Computed values

PdAu2Al4 [R-3m]
functional: SCAN
DOS within ~0.2 eV of E_F: 0.324 states/eV per atom

NbTi2Si2C5 [P3m1]
functional: revTPSS
DOS within ~0.2 eV of E_F: 0.369 states/eV per atom

CsCl-type HfRu, +3% [111] uniaxial strain, lateral dimensions fixed
functional: BLYP
DOS within ~0.2 eV of E_F: 0.285 states/eV per atom
average Fermi velocity: 5.742 10⁵ m/s
energy relative to the unstrained structure: 11.90 meV/atom
uniaxial stress (+ tensile, − compressive): 6.989 GPa

Cu5SnGe [P4/mmm]
functional: r²SCAN
DOS within ~0.2 eV of E_F: 0.289 states/eV per atom